Simulation summary

monoclinic V2MoS6 in C2/m, monoclinic / DFT (r2SCAN) (remark: The state that began with all its spins parallel has moments of quite other sizes, and lies 10 meV per spin above this order in r2SCAN+rVV10, which is far less than in the model. So its spins don't follow the model, and none of these values can be relied on) / Neel temperature: 125 K / Curie Weiss temperature: 34 K / fastest magnon speed: 91 km/s / slowest magnon speed: 24 km/s
VPd2 in Immm / DFT (r2SCAN) / Neel temperature: 354 K / slowest magnon speed: 45 km/s
tetragonal BaLaCu2O5 in P4/mmm, tetragonal / DFT (r2SCAN) / Neel temperature: 166 K / mean field temperature: 398 K / Curie Weiss temperature: -177 K / magnon bandwidth: 380 meV / fastest magnon speed: 35 km/s
tetragonal Sc3TiZn4 in P4/mmm, tetragonal / DFT (r2SCAN) / Neel temperature: 83 K / Curie Weiss temperature: -89 K